Calculated properties

C14H10N6S4Zn [No. 18], vacancy on the N sublattice (V_N), 4c site (0.11, 0.05, 0.4), in equilibrium with the host's decomposition products by r2SCAN+rVV10 with HSE06 band edges (remark: further charges may be stable) → E_form at the VBM (q = +1) 1.13 eV, E_form at the VBM (q = 0) 2.23 eV
Cd2OS(101) surface [No. 122], terminated by a half layer of Cd over S by DFT-r2SCAN → outward shift δz of outer Cd atoms with respect to mid-slab -0.62 Å
AgMgGaF6 [No. 163], H interstitial (H_i), growth conditions giving the lowest defect formation energy by r2SCAN with HSE06 band edges → E_form at the VBM (q = +1) -0.54 eV, E_form at the VBM (q = 0) 3.01 eV, E_form at the VBM (q = -1) 5.73 eV
molybdenite (molybdenum disulfide) [No. 194], N–Re complex (N_S–Re_Mo) by DFT-r2SCAN → E(d = 3.98 Å) − E(nearest pair) for q = 0 (lowest found) 0.10 eV, E(d = 4.61 Å) − E(nearest pair) for q = 0 (lowest found) 0.33 eV, E(d = 5.08 Å) − E(nearest pair) for q = 0 (lowest found) 0.10 eV
corundum alumina, migration of the Ga interstitial, +1 charge state by DFT-HSE06 (remark: this method missed its lab check) → ΔEm for three-dimensional migration 1.83 eV
LaSn3S6(001) surface [No. 11], terminated by Sn over S by r2SCAN+rVV10 → surface energy σ 0.3 J m-2
CdI2-type hafnium diselenide, As incorporated on the Se sublattice (As_Se), growth conditions giving the lowest defect formation energy by r2SCAN+rVV10 with HSE06 band edges (remark: further charges may be stable) → E_form at the VBM (q = +1) 1.57 eV, E_form at the VBM (q = -1) 1.58 eV
c-indium oxide, Zn–Zn complex (Zn_In–Zn_In) by DFT-HSE06 (remark: the host may rearrange around Zn_In–Zn_In(+1); the host may rearrange around Zn_In(+1)) → pairing energy for (Zn_In–Zn_In)^{+} formed from Zn_In^{0} + Zn_In^{+} (> 0 is attractive) 1.45 eV